Computed values

SiGe (F-43m) with Be on 3.12% of the Ge sites (7.3×10²⁰ cm⁻³), ordered alloy, periodic array of neutral dopants, at the undoped r2SCAN lattice, no spin-orbit coupling / TASK on r²SCAN geometries (remark: not checked against measurements) / shift of the valence band edge on doping (aligned at the host's cores): 0.197 eV / spectral weight kept by the valence band edge: 95 % / share of the valence band edge on Be: 3.2 % / shift of the conduction band edge on doping (aligned at the host's cores): 0.092 eV / spectral weight kept by the conduction band edge: 99 % / share of the conduction band edge on Be: 0.2 %
As-substituted InGaZnO4 (R3m, 11.1% of the Zn sublattice, 1.4×10²¹ cm⁻³), crystal with Ga and Zn in separate layers, neutral periodic doping, lattice not relaxed after doping (undoped r2SCAN), site symmetry 1, without SOC / DFT (r2SCAN) (remark: not checked against measurements; another form is close in energy, and other methods may prefer it) / shift of the valence band edge on doping (aligned at the host's cores): 0.004 eV / spectral weight kept by the valence band edge: 54 % / share of the valence band edge on As: 0.3 % / shift of the conduction band edge on doping (aligned at the host's cores): 0.271 eV / spectral weight kept by the conduction band edge: 73 % / share of the conduction band edge on As: 6.8 %
cerium-doped rutile GeO2 (P42/mnm), 4.17% Ge-site substitution, 1.5×10²¹ cm⁻³, periodic array of neutral dopants, undoped r2SCAN lattice, site symmetry mmm, no SOC / LAK on r²SCAN geometries (remark: not checked against measurements; another form is close in energy, and other methods may prefer it) / shift of the valence band edge on doping (aligned at the host's cores): 0.011 eV / spectral weight kept by the valence band edge: 95 % / share of the valence band edge on Ce: 0.0 % / shift of the conduction band edge on doping (aligned at the host's cores): 0.278 eV / spectral weight kept by the conduction band edge: 88 % / share of the conduction band edge on Ce: 0.2 %
α-Ga2O3 (R-3c) with Ta on 3.12% of the Ga sites (1.3×10²¹ cm⁻³), periodic array of neutral dopants, at the undoped r2SCAN lattice, site symmetry 1, no spin-orbit coupling / LAK on r²SCAN geometries (remark: not checked against measurements; another form is close in energy, and other methods may prefer it) / shift of the valence band edge on doping (aligned at the host's cores): -0.063 eV / spectral weight kept by the valence band edge: 95 % / share of the valence band edge on Ta: 0.1 % / spin splitting of the valence band edge (minority minus majority): 0.005 eV / shift of the conduction band edge on doping (aligned at the host's cores): 0.034 eV / spectral weight kept by the conduction band edge: 94 %